Relaxed structures from a DFT study of Si on Hf's site next to Si on Hf's site in HfSiO4 (I41/amd)

They can include metastable forms, forms that only their symmetry keeps from distorting, and reference structures, such as a clean host or a free molecule. Many lattices were held, and may come from another functional. Learned potentials proposed many of the starting structures, and made any amorphous part.

A supercell with the defect (28 Hf, 120 O and 32 Si atoms, charge -1, net moment 1 μB), relaxed in HSE06:
180
Lattice="9.8718 3.2906 8.9562 3.2906 -9.8718 -8.9562 -3.2906 9.8718 -8.9562" pbc="T T T"
O 0.001 0.408 -16.812
Si -0.089 1.607 -15.698
O 1.205 -1.724 -15.331
O 1.217 1.468 -14.725
O 2.885 -0.44 -13.637
Si 1.592 0.613 -13.422
O 0.309 -0.421 -13.192
O 0.033 3.803 -13.081
Si 3.219 -1.731 -12.644
O 4.456 1.783 -12.378
O 2.073 -4.915 -12.27
O 1.934 1.491 -12.125
O 4.48 -1.62 -11.647
O 2.051 -1.759 -11.529
Hf -0.004 4.786 -11.281
Si 3.293 -4.938 -11.193
Si 3.291 1.638 -11.231
O 6.55 0.449 -10.802
O 6.586 2.86 -10.784
O -0.022 0.264 -10.582
O -0.004 2.958 -10.556
O 3.36 0.418 -10.156
O 3.27 2.853 -10.155
O 3.286 -6.154 -10.115
O 3.329 -3.732 -10.101
Hf 3.306 -8.229 -9.689
Hf 3.284 -1.656 -9.678
Si -0.006 1.612 -9.729
Si 6.567 1.648 -9.695
Hf 3.28 4.937 -9.705
O 5.365 -1.623 -9.305
O 5.37 4.934 -9.322
O -1.247 4.978 -9.256
O 1.249 4.97 -9.274
O 1.22 -1.728 -9.23
O -1.216 8.131 -8.675
O 5.384 -4.972 -8.607
O 1.219 1.595 -8.607
O 5.349 1.636 -8.632
O 7.788 1.639 -8.629
Hf 3.286 -4.956 -8.197
Si 6.584 -1.604 -8.228
Hf 3.267 1.646 -8.22
Si 0.007 4.91 -8.241
Si 6.56 4.939 -8.203
O 3.343 -7.029 -7.8
O 3.329 -2.863 -7.786
O 3.285 -0.436 -7.822
O 3.307 3.721 -7.808
O 3.316 6.154 -7.791
O 6.583 -2.828 -7.153
O 6.494 3.692 -7.181
O 6.505 6.182 -7.172
O 6.589 -0.408 -7.133
O 0.004 3.703 -7.139
O 0.009 6.107 -7.128
Hf 6.584 -4.849 -6.778
Hf -0.008 8.169 -6.811
Si 3.302 -1.635 -6.72
Hf 0.004 1.631 -6.743
Hf 6.555 1.684 -6.715
Si 3.315 4.932 -6.715
O 4.539 -4.955 -6.322
O 2.097 -4.944 -6.337
O 2.074 1.638 -6.3
O 4.488 1.621 -6.311
O 8.647 1.697 -6.285
O 2.03 8.248 -6.286
O 4.472 8.253 -6.308
O 8.481 4.9 -5.881
O 2.078 -1.607 -5.659
O 4.525 -1.595 -5.656
O 2.075 4.93 -5.657
O 8.654 -1.64 -5.631
O 4.5 4.935 -5.61
Si 7.112 -7.644 -5.338
Si 9.891 1.593 -5.269
Si 3.308 -4.93 -5.228
Hf 6.58 -1.604 -5.222
Si 3.286 1.636 -5.217
Hf 0.009 4.914 -5.245
Si 3.262 8.248 -5.226
Hf 6.645 4.945 -5.149
O 6.736 -6.095 -4.844
O 6.581 -3.705 -4.843
O 0.004 0.427 -4.805
O 6.592 0.436 -4.801
O 6.523 2.844 -4.829
O 0.005 2.858 -4.805
O 0.007 7.018 -4.835
O 6.542 7.042 -4.832
O 3.299 -3.629 -4.261
O 3.243 9.481 -4.162
O 9.88 -3.704 -4.144
O 3.293 0.432 -4.126
O 9.831 0.452 -4.139
O 3.282 2.851 -4.139
O 3.265 7.04 -4.139
Si 6.622 -4.874 -3.726
Hf 3.301 -1.664 -3.733
Hf 9.872 -1.633 -3.722
Si 0.01 1.641 -3.728
Si 6.577 1.659 -3.731
Hf 3.287 4.933 -3.749
Si 6.57 8.229 -3.73
O 7.676 4.921 -3.374
O 1.217 -1.643 -3.333
O 5.384 -1.633 -3.327
O 7.799 -1.638 -3.317
O 1.201 4.936 -3.333
O 5.255 4.958 -3.231
O 5.408 -4.937 -2.676
O 7.832 -4.902 -2.667
O 7.803 1.678 -2.663
O 5.34 8.234 -2.664
O 1.22 1.639 -2.635
O 5.372 1.643 -2.638
O 7.768 8.233 -2.64
Si 6.558 4.94 -2.253
Hf 9.891 -4.918 -2.22
Si 6.587 -1.636 -2.234
Hf 3.294 1.64 -2.222
Hf 9.846 1.662 -2.152
Hf 3.282 8.221 -2.249
O 3.301 -2.896 -1.898
O 9.876 -2.855 -1.824
O 3.303 -0.444 -1.801
O 9.856 -0.442 -1.827
O 3.259 3.714 -1.83
O 3.235 6.164 -1.811
O 6.607 -2.857 -1.165
O 6.559 10.302 -1.172
O 6.571 -0.425 -1.149
O 6.564 3.731 -1.142
O 6.571 6.148 -1.138
Si 3.301 -1.719 -0.79
Hf 6.572 1.667 -0.752
Si 3.286 4.929 -0.763
Hf 6.601 8.219 -0.751
Si 9.865 -1.644 -0.738
O 4.498 8.246 -0.354
O 11.086 -4.928 -0.321
O 8.631 1.542 -0.289
O 2.099 1.684 -0.287
O 4.515 1.679 -0.321
O 4.517 -1.762 0.296
O 8.648 -1.625 0.336
O 11.086 -1.642 0.33
O 4.494 4.938 0.332
O 8.663 4.908 0.367
Hf 6.58 -1.653 0.747
Hf 6.616 4.955 0.727
Hf 6.575 11.508 0.704
Si 3.32 1.564 0.786
Si 9.86 1.609 0.774
O 6.53 0.436 1.189
O 6.621 2.874 1.15
O 6.574 7.016 1.169
O 6.533 9.445 1.158
O 3.347 0.255 1.685
O 9.844 2.833 1.839
O 9.863 0.412 1.868
O 3.447 2.769 1.95
Si 6.635 1.671 2.217
Si 6.574 8.235 2.239
Hf 9.871 -1.671 2.252
O 5.373 4.944 2.646
O 7.803 4.945 2.661
O 7.79 1.634 3.341
O 5.405 1.807 3.32
O 7.79 8.25 3.32
Hf 9.897 1.64 3.731
Si 6.59 4.956 3.732
O 9.874 -0.419 4.159
O 6.59 3.737 4.816
Hf 6.619 1.666 5.266
O 8.661 1.651 5.64
O 8.667 4.935 6.31
Si 9.886 1.642 6.707
O 9.889 2.856 7.779
